First-principles data

- CHfNZr [P4/mmm, No. 123]: PBE min. optical phonon freq. at Γ (imag. as negative) 181.4 cm⁻¹
- FeCo2Pt [C2/m]: EAM (force field) min. optical phonon freq. at Γ (imag. as negative) 101.2 cm⁻¹
- Al$_5$Cu$_4$Ni [Cm, No. 8]: MACE-MPA-0 (machine-learned potential) min. optical phonon freq. at Γ (imag. as negative) 105.2 cm⁻¹
- ScInN2 [P3m1]: PBEsol min. optical phonon freq. at Γ (imag. as negative) 122.0 cm⁻¹
- Co$_2$FeNi [P4/mmm, No. 123]: MEAM (force field) min. optical phonon freq. at Γ (imag. as negative) 130.0 cm⁻¹
- Ga$_3$S$_2$Se [C2/m, No. 12]: PBE+D3(BJ) min. optical phonon freq. at Γ (imag. as negative) 62.24 cm⁻¹
- AgCuInSn [Pmn2$_1$, No. 31]: SevenNet-l3i5 (machine-learned potential) min. optical phonon freq. at Γ (imag. as negative) 42.70 cm⁻¹
- As$_4$In$_5$P [R3m, No. 160]: PET-OMat-S (machine-learned potential) min. optical phonon freq. at Γ (imag. as negative) 32.04 cm⁻¹